First-principles data

compound & space group & case & method & frequency below which heat is carried in 100 nm grains (50%) [cm-1] & frequency below which heat is carried in 100 nm grains (90%) [cm-1] \\
\hline
tetragonal CaZrV$_2$O$_8$ & I-4m2, No. 119 & for T = 600 K & r2SCAN & 93 & 332 \\